Relaxed structures from a DFT study of these cases:
- dichlorobis(cyclopentadienyl)hafnium adsorbed on bare cubic TaN(100), distorted
- the reaction HfCp2Cl2 → Hf(C5H5)2Cl* + Cl* (HfCp2Cl2 = dichlorobis(cyclopentadienyl)hafnium) on bare cubic TaN(100), distorted
- the reaction HfCp2Cl2 → Hf(C5H5)Cl2* + C5H5* (HfCp2Cl2 = dichlorobis(cyclopentadienyl)hafnium) on bare cubic TaN(100), distorted
- the reaction HfCp2Cl2 → C10H9Cl2Hf* + H* (by C-H scission, with the H going to the surface's N; HfCp2Cl2 = dichlorobis(cyclopentadienyl)hafnium) on bare cubic TaN(100), distorted

They can include metastable forms and reference structures, such as a clean host or a free molecule. Learned potentials proposed many of the starting structures, and made any amorphous part.

A slab (C10Cl2H10HfN48Ta48), relaxed in r2SCAN+rVV10 with the first 32 atoms held:
119
Lattice="12.4087 0 0 0 12.4087 0 0 0 25" pbc="T T F"
N 0 0 6
N 3.102 0 6
N 6.204 0 6
N 9.306 0 6
Ta 1.551 1.551 6
Ta 4.653 1.551 6
Ta 7.755 1.551 6
Ta 10.858 1.551 6
N 0 3.102 6
N 3.102 3.102 6
N 6.204 3.102 6
N 9.306 3.102 6
Ta 1.551 4.653 6
Ta 4.653 4.653 6
Ta 7.755 4.653 6
Ta 10.858 4.653 6
N 0 6.204 6
N 3.102 6.204 6
N 6.204 6.204 6
N 9.306 6.204 6
Ta 1.551 7.755 6
Ta 4.653 7.755 6
Ta 7.755 7.755 6
Ta 10.858 7.755 6
N 0 9.306 6
N 3.102 9.306 6
N 6.204 9.306 6
N 9.306 9.306 6
Ta 1.551 10.858 6
Ta 4.653 10.858 6
Ta 7.755 10.858 6
Ta 10.858 10.858 6
N 4.649 1.388 8.1
N 10.839 1.396 8.101
N 1.554 1.735 8.138
N 7.81 1.731 8.131
Ta 9.511 3.111 8.144
N 1.599 4.474 8.141
N 7.798 4.483 8.134
N 4.582 4.792 8.118
N 10.813 4.843 8.094
N 4.614 7.584 8.096
N 10.818 7.608 8.104
N 1.565 7.961 8.113
Ta 3.287 9.311 8.146
Ta 9.463 9.315 8.117
N 1.583 10.696 8.118
N 7.766 10.672 8.142
N 4.637 11.015 8.104
N 10.833 11.016 8.105
Ta 9.164 12.388 8.149
Ta 0.099 0.015 8.214
Ta 2.959 0.019 8.18
Ta 6.3 0.008 8.209
Ta 3.274 3.06 8.151
Ta 6.093 3.117 8.174
Ta 12.286 3.122 8.181
Ta 0.086 6.204 8.203
Ta 2.927 6.228 8.154
Ta 6.262 6.2 8.239
Ta 9.107 6.221 8.171
N 7.769 7.92 8.169
Ta 6.069 9.265 8.208
Ta 12.262 9.322 8.177
Ta 4.753 1.454 10.221
Ta 7.625 1.472 10.232
Ta 10.988 1.472 10.219
Ta 1.433 4.743 10.246
Ta 10.996 4.728 10.211
Ta 1.457 7.648 10.221
Ta 11.063 7.609 10.22
Ta 1.455 10.967 10.23
Ta 4.745 10.989 10.219
Ta 7.592 11.049 10.239
Ta 11.035 11.03 10.225
Ta 1.449 1.455 10.251
N 3.138 3.117 10.285
N 9.343 3.103 10.258
Ta 7.667 4.738 10.318
Ta 4.793 4.778 10.255
Ta 4.748 7.677 10.322
N 3.103 9.324 10.256
N 9.293 0.028 10.44
N 3.077 6.167 10.408
N 9.33 6.221 10.379
Ta 7.584 7.618 10.399
N 9.376 9.358 10.378
N 3.087 0.012 10.498
N 0.037 3.097 10.543
N 6.186 3.09 10.472
N 0.027 9.318 10.49
N 6.227 9.364 10.456
N 0.035 0.027 10.972
N 6.185 0.031 10.97
N 0.03 6.183 10.97
N 6.116 6.097 11.27
H 9.227 9.212 11.387
C 7.969 7.963 12.596
Cl 8.023 4.314 12.785
Cl 4.308 7.964 12.781
H 9.483 6.418 13.143
H 6.403 9.447 13.169
H 5.294 3.333 13.437
H 3.379 5.219 13.436
Hf 6.372 6.339 13.419
C 8.731 7.119 13.469
C 7.117 8.703 13.483
C 5.218 4.171 14.116
C 4.218 5.156 14.115
C 8.304 7.274 14.803
C 7.293 8.268 14.812
C 6.149 4.492 15.143
C 4.525 6.094 15.14
H 7.035 3.929 15.389
H 3.951 6.972 15.385
H 8.693 6.749 15.664
H 6.77 8.641 15.681
C 5.695 5.657 15.791
H 6.181 6.15 16.618
